Simulation summary

* ZrCo$_3$B$_2$ (#166), Y$_{\mathrm{Zr}}$ (site 1 of 2), substituted fraction x = 1/6: r2SCAN ΔE$_{sub}$ 0.81 eV
* MgTa$_2$Pd$_9$ (#123), Mo$_{\mathrm{Ta}}$, substituted fraction x = 1/8: PBEsol ΔE$_{sub}$ 2.11 eV
* cubic BaNbO$_3$, N$_{\mathrm{O}}$, substituted fraction x = 1/24: PBEsol (remark: doubtful) ΔE$_{sub}$ 2.40 eV
* red lead (#55), In$_{\mathrm{Pb}}$ (site 1 of 2), substituted fraction x = 1/12: r2SCAN ΔE$_{sub}$ -0.76 eV
* ordered InP$_{0.5}$As$_{0.25}$Sb$_{0.25}$ (#82), Se$_{\mathrm{As}}$, substituted fraction x = 1/5: r2SCAN (remark: doubtful) ΔE$_{sub}$ -0.09 eV
* BaNiGe (#62), Sb$_{\mathrm{Ge}}$, substituted fraction x = 1/8: HSE06 ΔE$_{sub}$ -0.79 eV
* gallium vanadate (#63), Sn$_{\mathrm{Ga}}$, substituted fraction x = 1/6: r2SCAN+D3(BJ) ΔE$_{sub}$ 1.84 eV
* AuCu$_3$In (#15), Ag$_{\mathrm{In}}$, substituted fraction x = 1/6: r2SCAN ΔE$_{sub}$ 0.43 eV
* ordered CuAlS$_{1.5}$Se$_{0.5}$ (#5), Zn$_{\mathrm{Al}}$, substituted fraction x = 1/8: LDA (remark: doubtful: it includes the strain energy of another functional's geometry) ΔE$_{sub}$ 1.35 eV
* FeCo2Ga (Fm-3m), Nb substituting for Fe, 1 in 8: SevenNet-0 (machine-learned potential) ΔE$_{sub}$ -0.11 eV
* CuPN2 (I-42d), Bi substituting for Cu, 1 in 8: PBEsol (remark: doubtful: two programs disagree under PBEsol) ΔE$_{sub}$ 6.03 eV
* BaCaLa$_2$Rh (#10), Sr$_{\mathrm{Ca}}$, substituted fraction x = 1/6: PBEsol ΔE$_{sub}$ 0.19 eV
* TiMo$_2$TaSi$_4$ (#25), substitutional vanadium impurity at the Mo site (next to 2 Mo, 6 Si and 4 Ta), substituted fraction x = 1/8: optB88-vdW (remark: doubtful: it includes the strain energy of another functional's geometry) ΔE$_{sub}$ -0.24 eV
* RuIr3 (I4/mmm), Co substituting for Ir (site 2 of 2), 1 in 24: PBEsol (remark: doubtful) ΔE$_{sub}$ 0.29 eV
* InGa$_4$AlSb$_6$ (#3), Te$_{\mathrm{Sb}}$ (next to 1 Al, 2 Ga and 1 In), substituted fraction x = 1/24: PET-OMAD-S (machine-learned potential) ΔE$_{sub}$ -0.36 eV
* Nb$_2$Mo$_2$C$_3$ (#12), Sc$_{\mathrm{Nb}}$, substituted fraction x = 1/8: PET-MAD-S 1.6 (machine-learned potential) ΔE$_{sub}$ -0.74 eV